- In2 Np1 O8 Tl1 [Cmmm, orthorhombic]: r²SCAN electron effective mass me* along the b direction 48 m_0
- Ag2SiTe3 [P21/c]: r²SCAN+rVV10 electron effective mass me* along the b direction 0.41 m_0, effective mass of electrons at an angle of 5° to the crystallographic a axis 0.45 m_0, electron effective mass at 5° from the normal to the ab plane 1.3 m_0
- Tl2Pt(CN)4 [P21/c]: r²SCAN electron effective mass me* along the b direction 0.34 m_0, effective mass of electrons at an angle of 2° to the crystallographic a axis 1.0 m_0, electron effective mass at 2° from the normal to the ab plane 22 m_0
- Cs1 Na1 S2 Zn1 [C2/c, monoclinic]: r²SCAN+rVV10 electron effective mass at 12° from the c axis 0.27 m_0, effective electron mass at 12° to the a* axis 0.29 m_0, electron effective mass me* along the b direction 0.31 m_0